With ωB97X-D3(BJ), we obtain for the gas-phase ligand exchange HfH(CH3O)3 + SiH4 → HfH2(CH3O)2 + SiH3OCH3 a Hf-H distance (new bond in the first product) of 1.87 Å, a Hf-H Mayer bond order (new bond in the first product) of 0.95, a Hirshfeld charge on the Hf in the first product of 0.74 e, a Si-O distance (new bond in the second product) of 1.65 Å, a Si-O Mayer bond order (new bond in the second product) of 1.13 and a Hirshfeld charge on the Si in the second product of 0.38 e.